Relaxed structures from a DFT study of these cases:
- bulk wurtzite Al0.67Sc0.33N; ordered alloy with zigzag chains of the rarer cation, stress-free
- bulk rock-salt TiN; stress-free
- a shorted capacitor of wurtzite Al0.67Sc0.33N (0001) between Ti-ended TiN(111) electrodes; 8 cation planes thick, ordered alloy with zigzag chains of the rarer cation, rock-salt TiN strained to fit the film, abrupt single-domain model

They can include metastable forms, forms that only their symmetry keeps from distorting, and reference structures, such as a clean host or a free molecule. Many lattices were held, and may come from another functional. Learned potentials proposed many of the starting structures, and made any amorphous part.

A periodic stack of film and electrode (32 Al, 73 N, 16 Sc and 32 Ti atoms), relaxed in r2SCAN+rVV10 with its third lattice vector free:
153
Lattice="5.6364 0 0 0 9.8101 0 0.1674 -4.8914 29.96" pbc="T T T"
N 2.948 1.842 1.736
N 0.133 3.083 1.738
N 0.14 6.738 1.732
N 2.958 7.969 1.737
N 5.491 0.007 2.033
N 2.673 4.903 2.023
Sc 1.981 -0.001 2.277
Sc 4.787 4.912 2.308
Al 4.703 1.7 2.445
Al 4.711 8.12 2.444
Al 1.881 3.225 2.459
Al 1.889 6.586 2.456
N 4.62 1.811 4.291
N 1.79 3.115 4.309
N 1.808 6.694 4.305
N 4.635 8.015 4.289
N 2.074 -0.003 4.37
N 4.876 4.916 4.393
Sc 5.62 0.009 4.798
Al 2.843 1.666 4.916
Sc 2.793 4.901 4.881
Al 2.857 8.144 4.917
Al 5.646 3.26 4.956
Al 0.028 6.569 4.954
N 2.903 1.747 6.772
N 0.044 3.165 6.821
N 0.094 6.683 6.811
N 2.938 8.057 6.775
N 5.545 0.015 6.901
N 2.646 4.892 6.971
Sc 1.962 -0.008 7.413
Al 4.69 1.663 7.395
Al 1.852 3.196 7.421
Al 1.895 6.596 7.419
Al 4.728 8.162 7.392
Sc 4.746 4.926 7.575
N 4.624 1.674 9.266
N 1.76 2.914 9.26
N 1.955 6.811 9.266
N 4.715 8.111 9.279
N 2.073 -0.034 9.548
N 0.058 5.056 9.463
N 4.33 4.58 9.771
Sc 5.649 0.038 9.93
Al 2.878 1.636 9.933
Al 5.641 3.109 9.908
Sc 2.361 4.826 9.917
Al 0.235 6.828 9.93
Al 2.964 8.156 9.947
N 2.962 -1.774 11.827
N 2.936 1.771 11.817
N 0.112 3.073 11.79
N 0.125 6.769 11.79
Sc 4.734 4.906 12.047
N 5.535 0.014 12.097
N 2.588 4.9 12.134
Sc 2 -0.005 12.382
Al 4.712 -1.67 12.469
Al 4.694 1.694 12.457
Al 1.851 3.176 12.454
Al 1.872 6.626 12.451
N 4.614 -1.784 14.334
N 4.601 1.801 14.324
N 1.782 3.071 14.316
N 1.794 6.74 14.313
N 4.874 4.913 14.43
N 2.062 0 14.569
Sc 2.778 4.904 14.636
Sc 5.583 0.012 14.78
Al 5.648 3.249 14.885
Al 5.659 6.572 14.887
Al 2.852 -1.685 14.951
Al 2.846 1.688 14.95
N 2.918 -1.816 16.845
N 2.915 1.82 16.843
N 5.724 3.115 16.79
N 2.627 4.907 16.801
N 0.096 6.704 16.791
N 5.43 0.007 16.899
Sc 1.91 0.003 17.321
Al 1.868 3.289 17.329
Sc 4.696 4.912 17.291
Al 1.874 6.525 17.334
Al 4.706 -1.658 17.366
Al 4.701 1.666 17.371
Ti 4.782 -0.008 19.844
Ti 0.486 -2.479 19.899
Ti 3.32 -2.423 19.887
Ti 3.299 2.423 19.881
Ti 0.502 2.481 19.904
Ti 1.955 4.898 19.87
Ti 1.927 0.001 20.09
Ti 4.741 4.904 20.079
N 1.908 -1.655 21.136
N 4.735 -1.63 21.121
N 0.497 0.836 21.132
N 3.357 0.819 21.132
N 1.919 3.275 21.124
N 4.724 3.252 21.134
N 0.535 5.724 21.133
N 3.318 5.742 21.131
Ti 1.92 -3.268 22.366
Ti 4.739 -3.26 22.376
Ti 0.502 -0.814 22.37
Ti 3.338 -0.818 22.375
Ti 1.922 1.649 22.377
Ti 4.738 1.637 22.364
Ti 0.518 4.089 22.378
Ti 3.32 4.09 22.37
N 3.326 -2.452 23.674
N 0.51 -2.448 23.668
N 1.919 0.002 23.667
N 4.736 0.003 23.66
N 0.508 2.453 23.674
N 3.329 2.457 23.668
N 1.918 4.908 23.661
N 4.737 4.907 23.668
Ti 1.912 -1.636 24.954
Ti 4.738 -1.627 24.958
Ti 0.502 0.807 24.957
Ti 3.332 0.816 24.958
Ti 1.92 3.278 24.958
Ti 4.731 3.269 24.953
Ti 0.514 5.721 24.96
Ti 3.32 5.713 24.957
N 1.933 -3.275 26.207
N 4.725 -3.268 26.167
N 0.497 -0.827 26.201
N 3.324 -0.786 26.181
N 1.907 1.638 26.165
N 4.751 1.631 26.205
N 0.506 4.119 26.182
N 3.315 4.078 26.202
Ti 0.499 -2.477 27.376
Ti 3.337 -2.387 27.376
Ti 1.904 0.01 27.366
Ti 4.747 0.003 27.443
Ti 3.318 2.429 27.374
Ti 0.52 2.518 27.376
Ti 1.929 4.907 27.446
Ti 4.722 4.915 27.368
N 4.716 -3.106 29.019
N 1.889 -1.772 28.99
N 1.9 1.794 29.013
N 4.71 3.131 28.992
N 4.969 0.014 29.577
N 2.152 4.915 29.598
Al 2.963 -3.229 29.86
Al 5.777 -1.649 29.866
Sc 2.908 0.01 29.88
Al 5.786 1.671 29.858
Al 2.96 3.247 29.864
Sc 5.723 4.918 29.881
